Simulation summary

Q: What does PBEsol give for Pd diffusing along the (101̄1)[12̄10] STGB of hcp Ru (remark: the same calculation in r2SCAN missed its lab check)?
A: The activation energy including any defect formation (along [1-210]) is 3.94 eV, the activation energy including any defect formation (along [10-1-2]) is 4.59 eV, the activation energy in the easiest direction minus the bulk's is -1.35 eV and the activation energy in the easiest direction minus the bulk's, plus the segregation energy is -1.47 eV.

Task: estimate the PBEsol result for Mn diffusion along the Σ7 (111) twist grain boundary in fcc Cu (remark: the same calculation in r2SCAN missed its lab check).
Answer: activation energy including any defect formation (along [3-2-1]) 1.54 eV, activation energy including any defect formation (along [14-5]) 1.54 eV, activation energy in the easiest direction minus the bulk's -0.48 eV and activation energy in the easiest direction minus the bulk's, plus the segregation energy -0.50 eV

Task: estimate the r2SCAN result for P diffusion in Rh (bulk) (remark: this method missed its lab check).
Answer: activation energy including any defect formation 2.07 eV

Task: estimate the RPBE+D4 result for S diffusion in Ir (bulk) (remark: the same calculation in r2SCAN missed its lab check).
Answer: activation energy including any defect formation 3.59 eV

Task: estimate the r2SCAN result for Ti diffusion along the coincidence interface between Mo (110) and the (0001) face of β-Si₃N₄ (near-coincidence 15:2 cell, rotated through 19.5°, Si₃N₄ layer under 3.6% and 1.5% in-plane strain) (remark: this method missed its lab check; an idealized interface).
Answer: activation energy including any defect formation (along [-111]) 4.03 eV, activation energy including any defect formation (along [1-12]) 4.03 eV, activation energy in the easiest direction minus the bulk's -0.53 eV and activation energy in the easiest direction minus the bulk's, plus the segregation energy -1.19 eV

Task: estimate the PBEsol result for N diffusion along the Σ7 (321)[-111] symmetric tilt grain boundary in bcc Ta (remark: the same calculation in r2SCAN missed its lab check).
Answer: activation energy including any defect formation (along [-111]) 1.30 eV, activation energy including any defect formation (along [1-45]) 2.21 eV, activation energy in the easiest direction minus the bulk's -0.25 eV and activation energy in the easiest direction minus the bulk's, plus the segregation energy -0.66 eV